DFT results

- amorphous 90.5Al2O3–9.5SrO (mol%): r2SCAN+rVV10 (remark: a learned potential made the glass; this method failed its lab check; its conductivities tend to be low) Allen–Feldman thermal conductivity κ_AF at T = 100 K 0.552 W/m·K, Allen–Feldman thermal conductivity κ_AF at T = 150 K 0.887 W/m·K, Allen–Feldman thermal conductivity κ_AF at T = 200 K 1.15 W/m·K, Allen–Feldman thermal conductivity κ_AF at T = 250 K 1.34 W/m·K, Allen–Feldman thermal conductivity κ_AF at T = 400 K 1.66 W/m·K, Allen–Feldman thermal conductivity κ_AF at T = 500 K 1.77 W/m·K
- amorphous Al79Ba21 oxide: r2SCAN+rVV10 (remark: a learned potential made the glass; this method failed its lab check; its conductivities tend to be low) Allen–Feldman thermal conductivity κ_AF at T = 100 K 0.390 W/m·K, Allen–Feldman thermal conductivity κ_AF at T = 150 K 0.573 W/m·K, Allen–Feldman thermal conductivity κ_AF at T = 200 K 0.706 W/m·K, Allen–Feldman thermal conductivity κ_AF at T = 250 K 0.802 W/m·K, Allen–Feldman thermal conductivity κ_AF at T = 400 K 0.963 W/m·K, Allen–Feldman thermal conductivity κ_AF at T = 500 K 1.02 W/m·K
- a-C47Si46H7 (density 2.672 g/cm³): r2SCAN+rVV10 (remark: a learned potential made the glass; this method failed its lab check; its conductivities tend to be low) Allen–Feldman thermal conductivity κ_AF at T = 100 K 0.510 W/m·K, Allen–Feldman thermal conductivity κ_AF at T = 150 K 0.816 W/m·K, Allen–Feldman thermal conductivity κ_AF at T = 200 K 1.03 W/m·K, Allen–Feldman thermal conductivity κ_AF at T = 250 K 1.19 W/m·K, Allen–Feldman thermal conductivity κ_AF at T = 400 K 1.42 W/m·K, Allen–Feldman thermal conductivity κ_AF at T = 500 K 1.50 W/m·K
- a-Sb40Se60: r2SCAN+rVV10 (remark: a learned potential made the glass; this method failed its lab check; its conductivities tend to be low) Allen–Feldman thermal conductivity κ_AF at T = 600 K 0.183 W/m·K
- a-C58H32Si10 (density 2.470 g/cm³): r2SCAN+rVV10 (remark: a learned potential made the glass; the glass is under strong stress; this method failed its lab check; its conductivities tend to be low) Allen–Feldman thermal conductivity κ_AF at T = 100 K 0.393 W/m·K, Allen–Feldman thermal conductivity κ_AF at T = 150 K 0.648 W/m·K, Allen–Feldman thermal conductivity κ_AF at T = 200 K 0.863 W/m·K, Allen–Feldman thermal conductivity κ_AF at T = 250 K 1.04 W/m·K, Allen–Feldman thermal conductivity κ_AF at T = 400 K 1.38 W/m·K, Allen–Feldman thermal conductivity κ_AF at T = 500 K 1.51 W/m·K
- amorphous Zr60Nb40 oxide: r2SCAN+rVV10 (remark: a learned potential made the glass; this method failed its lab check; its conductivities tend to be low) Allen–Feldman thermal conductivity κ_AF at T = 600 K 1.13 W/m·K
- amorphous 55Ta2O5–15.3Nb2O5–9.9Bi2O3–19.8GeO2 (mol%): r2SCAN+rVV10 (remark: a learned potential made the glass; this method failed its lab check; its conductivities tend to be low) Allen–Feldman thermal conductivity κ_AF at T = 100 K 0.343 W/m·K, Allen–Feldman thermal conductivity κ_AF at T = 150 K 0.458 W/m·K, Allen–Feldman thermal conductivity κ_AF at T = 200 K 0.539 W/m·K, Allen–Feldman thermal conductivity κ_AF at T = 250 K 0.598 W/m·K, Allen–Feldman thermal conductivity κ_AF at T = 400 K 0.700 W/m·K, Allen–Feldman thermal conductivity κ_AF at T = 500 K 0.734 W/m·K
- amorphous Zr50Hf42La8 oxide: r2SCAN+rVV10 (remark: a learned potential made the glass; this method failed its lab check; its conductivities tend to be low) Allen–Feldman thermal conductivity κ_AF at T = 100 K 0.439 W/m·K, Allen–Feldman thermal conductivity κ_AF at T = 150 K 0.618 W/m·K, Allen–Feldman thermal conductivity κ_AF at T = 200 K 0.749 W/m·K, Allen–Feldman thermal conductivity κ_AF at T = 250 K 0.842 W/m·K, Allen–Feldman thermal conductivity κ_AF at T = 400 K 0.988 W/m·K, Allen–Feldman thermal conductivity κ_AF at T = 500 K 1.03 W/m·K
- amorphous 31.2Nb2O5–61.1HfO2–7.6Ta2O5 (mol%): r2SCAN+rVV10 (remark: a learned potential made the glass; this method failed its lab check; its conductivities tend to be low) Allen–Feldman thermal conductivity κ_AF at T = 600 K 0.906 W/m·K
- a-Ga10Ge25Se65: r2SCAN+rVV10 (remark: a learned potential made the glass; this method failed its lab check; its conductivities tend to be low) Allen–Feldman thermal conductivity κ_AF at T = 600 K 0.163 W/m·K
- a-Ga12Te88: r2SCAN+rVV10 (remark: a learned potential made the glass; this method failed its lab check; its conductivities tend to be low) Allen–Feldman thermal conductivity κ_AF at T = 600 K 0.134 W/m·K
- amorphous 70.7TiO2–20.7PbO–8.7Nb2O5 (mol%): r2SCAN+rVV10 (remark: a learned potential made the glass; this method failed its lab check; its conductivities tend to be low) Allen–Feldman thermal conductivity κ_AF at T = 600 K 1.03 W/m·K
- amorphous 69Al2O3–31La2O3 (mol%): r2SCAN+rVV10 (remark: a learned potential made the glass; this method failed its lab check; its conductivities tend to be low) Allen–Feldman thermal conductivity κ_AF at T = 100 K 0.410 W/m·K, Allen–Feldman thermal conductivity κ_AF at T = 150 K 0.595 W/m·K, Allen–Feldman thermal conductivity κ_AF at T = 200 K 0.732 W/m·K, Allen–Feldman thermal conductivity κ_AF at T = 250 K 0.832 W/m·K, Allen–Feldman thermal conductivity κ_AF at T = 400 K 0.997 W/m·K, Allen–Feldman thermal conductivity κ_AF at T = 500 K 1.05 W/m·K
- amorphous Sb22Ge12S53Se13: r2SCAN+rVV10 (remark: a learned potential made the glass; this method failed its lab check; its conductivities tend to be low) Allen–Feldman thermal conductivity κ_AF at T = 100 K 0.138 W/m·K, Allen–Feldman thermal conductivity κ_AF at T = 150 K 0.151 W/m·K, Allen–Feldman thermal conductivity κ_AF at T = 200 K 0.157 W/m·K, Allen–Feldman thermal conductivity κ_AF at T = 250 K 0.160 W/m·K, Allen–Feldman thermal conductivity κ_AF at T = 400 K 0.164 W/m·K, Allen–Feldman thermal conductivity κ_AF at T = 500 K 0.165 W/m·K
- amorphous Hf74Si26 oxide: r2SCAN+rVV10 (remark: a learned potential made the glass; this method failed its lab check; its conductivities tend to be low) Allen–Feldman thermal conductivity κ_AF at T = 600 K 0.807 W/m·K
- amorphous 82.4TiO2–17.6Nb2O5 (mol%): r2SCAN+rVV10 (remark: a learned potential made the glass; this method failed its lab check; its conductivities tend to be low) Allen–Feldman thermal conductivity κ_AF at T = 600 K 1.17 W/m·K